Computed values

compound	system	method	remark	electron affinity [eV]
In$_2$Ga$_2$SSe$_3$	free-standing 2D crystal, biaxial in-plane strain ε = +4.8%	GGA-PBEsol	doubtful	4.88
Sc2Se2Te	sheet	HSE	-	4.26
SnSe$_2$	free-standing 2D crystal	HSE	-	5.05
MoSSe	free-standing 2D crystal	HSEsol	doubtful	3.69